{"compound": "SrLaGe4", "space_group": "I-4m2", "system": "(100) surface, 6.7 Å film", "method": "GGA-PBEsol", "specific surface energy [J/m^2]": 0.87}
{"compound": "GaAl₃P₂Sb₂", "space_group": "Cm", "system": "(010) surface, 6.2 Å slab", "method": "AM05", "remark": "doubtful: it includes the strain energy of another functional's geometry", "specific surface energy [J/m^2]": 0.70}
{"compound": "MgCd₂Hg₂S₅ (magnesium cadmium mercury sulfide)", "space_group": "Imm2", "system": "(100) surface, 4.1 Å slab", "method": "GGA-PBEsol", "specific surface energy [J/m^2]": 0.32}
{"compound": "K₂HOBr", "space_group": "P2₁/m", "system": "(010) surface, 6.3 Å slab", "method": "DFT-LDA", "remark": "doubtful: it includes the strain energy of another functional's geometry", "specific surface energy [J/m^2]": 0.35}